With r²SCAN+rVV10, we obtain for Pd(100) slab, initially bare, with Cl surface coverage of 3.3 atoms per square nanometre (1.21 nm² slab cell) (remark: from a provisional projection; its electronic state is in doubt; r2SCAN+rVV10's magnetism here may be an artefact) an initial-state average ICOHP of the back bonds to Pd left unbroken, for surface Pd that gains 1 added Cl neighbors of -0.94 eV and a final-state average ICOHP of the unbroken back bonds to Pd of surface Pd atoms having 1 added Cl neighbours of -0.87 eV.